Computed values

1. aqueous-phase [Ca(C3H2O4)(H2O)7], square antiprismatic, singlet, ligand bound by 1 carboxyl O; ligand, in any protonation state: malonate: ωB97M-V/SMD//B3LYP-D4 with no outer waters ligand carboxyl O–Ca Wiberg bond order 0.07, lowest Ca–OH2 Wiberg bond index 0.05, max. WBI(Ca–OH2) 0.06
2. [Ca(C2H4NO2)(H2O)5]+ in aqueous media, pentagonal bipyramidal, singlet, ligand bound by 2 carboxyl O; ligand, in any protonation state: glycinate: ωB97M-V/SMD//B3LYP-D4 with no outer waters ligand carboxyl O–Ca Wiberg bond order 0.06, Ca–O(H2O) WBI 0.06